Calculations on In2Ni4Sb2Ti3Zr [C2] with r2SCAN yield a volume of 18 Å3/atom.
With sX-LDA, we obtain for a neutral Se vacancy in a sheet of BiSeBr (36-atom cell) a calculated largest energy gap near the Fermi level of 1.149 eV and a calculated HOMO-LUMO energy gap ΔEHL of 1.149 eV.
With r2SCAN+SOC, we obtain for an Al2LaPdPt(100) slab [P4/nmm] (8.7 Å film) a density of states N(E) averaged over approximately EF ± 0.2 eV of 0.692 states/eV per atom.
With vdW-DF3-opt2, we obtain for Al2Mo5Ti [P-4m2] a density of states N(E) averaged over approximately EF ± 0.4 eV of 0.674 states/eV per atom.
With MACE-MPA-0 (machine-learned potential), we obtain for scheelite O4SrW a volume of 15 Å3/atom.
Calculations on a (100) film of Fe3Ir (about 8 Å thick ({0001} on the underlying hexagonal axes), with Mn for the outermost Fe) with HISS (remark: doubtful) yield a workfunction of 4.6 eV.
Calculations on a GaInPSb(010) slab [Cm] (8.5 Å film) with PBEsol yield a surface formation energy of 0.5 J m-2.
Calculations on a Pd_Ge center in scheelite GeO4Zr (1 in 4) with LDA (remark: doubtful: it includes the strain energy of another functional's geometry) yield a ΔE_sub of 5.2 eV.
Calculations on a GeNiV(010) slab [P21/m] (4.0 Å film) with HSEsol+SOC yield a density of states N(E) averaged over approximately EF ± 0.2 eV of 0.423 states/eV per atom.
With LDA, we obtain for a B12Np(001) slab [Fm-3m] (3.7 Å film) a calculated band gap Eg of 0.0 eV.
With HSE06, we obtain for a LaSc2Y2(101) slab [P4/mbm] (11.5 Å film) (remark: doubtful: it includes the strain energy of another functional's geometry) a surface formation energy of 1.0 J m-2.
With HSE06, we obtain for a Cd_Si center in D88 Si3Zr5 (1 in 12) a ΔE_sub of 2.7 eV.
With PBEsol, we obtain for F6NbZn [Immm] (remark: doubtful: the average over energy may be far from the value at the Fermi level itself, and can even change the other way) a density of states N(E) averaged over approximately EF ± 0.4 eV of 1.017 states/eV per atom.
With r2SCAN+rVV10, we obtain for a neutral V_Rh center in CrIr2Rh [I-4m2] (32-atom cell, from the pure elements) (remark: doubtful: it includes the strain energy of another functional's geometry) an E_f of 2.7 eV.
With HSE06, we obtain for the (010) surface of ZnWO4 [P21/c] (7.0 Å film) an E_vac − E_CBM of 4.8 eV.
With HSE06, we obtain for an AsHLi2Sr(100) slab [Cmcm] (8.4 Å film) a calculated band gap Eg of 2.1 eV.
Calculations on AgBaFTe [P4/nmm] with r2SCAN yield an a of 4.546 Å and a c-axis lattice parameter of 9.706 Å.
With OFR2, we obtain for S substituting for B (site 2 of 2) in β-MoB2 [R-3m] (1 in 16) (remark: doubtful: it includes the strain energy of another functional's geometry) a ΔE_sub of 5.8 eV.
With PBEsol, we obtain for the (110) surface of TiNiCuAl [F-43m] (6.2 Å film) a density of states N(E) averaged over approximately EF ± 0.2 eV of 0.848 states/eV per atom.
With MS0, we obtain for a neutral H_i center in Si8Ta2TiV [C2] (36-atom cell) a density of states N(E) averaged over approximately EF ± 0.4 eV of 0.400 states/eV per atom.
Calculations on MnFeAl [P4/nmm] with PBEsol+DMFT yield a max. long-lived d moment (PM state) of 1.011 μ_B, a largest instantaneous d-electron local moment of 2.034 μ_B and a QP mass enhancement of 2.111.
Calculations on a (010)-oriented film of Ir2Ta (about 12 Å thick, with Rh for the outermost Ir) with PBEsol yield a workfunction of 4.8 eV.
Calculations on the (110) surface of FePdNi4 [C2/m] (9.6 Å film) with PBEsol yield a workfunction of 4.8 eV.
Calculations on a Ca_Hf center in orthorhombic perovskite HfO3Sr [Pnma] (1 in 8) with PBEsol yield a ΔE_sub of 7.6 eV.
Calculations on CaCdPH [P63mc] with r2SCAN yield a CBM effective mass of 0.47 m_e.
Calculations on LaLu4N6Y [C2] with r2SCAN yield a D_calc of 9.710 g/cm^3, a ⟨dNN⟩ of 2.358 Å, an a of 5.970 Å, a b of 10.34 Å, a c-axis lattice parameter of 5.947 Å and an interaxial angle β in the conventional cell of 109.4 °.
Calculations on Al2CuZr [C2/m] with r2SCAN yield an a of 9.148 Å, a b of 5.281 Å and a c-axis lattice parameter of 8.518 Å.
With r2SCAN, we obtain for AlIn3O6 [Cm] a formation energy per atom of -2.1 eV/atom.
With HSE06, we obtain for Cd2S2TeZn [Cm] a CBM effective mass of 0.14 m_e.
With PET-MAD-S 1.6 (machine-learned potential), we obtain for CaO12Sr3Zr4 [Pm] an E_mix (ref. SrZrO3 and CaZrO3, both Pnma) of 6.723 meV/atom.
Calculations on Fe8MnPt3 [Cmmm] with PBEsol (remark: not the ground state) yield a density of states N(E) averaged over approximately EF ± 0.4 eV of 1.305 states/eV per atom, a spin polarisation near the Fermi level of -16.63 % and a highest spin magnetic moment among all atomic sites of 3.026 μ_B.
With HSE12, we obtain for a neutral V_Cl center in Cl6Fr2Mo [Fm-3m] (36-atom cell) a net spin magnetization integrated over the cell of 9 μ_B and a highest spin magnetic moment among all atomic sites of 2.149 μ_B.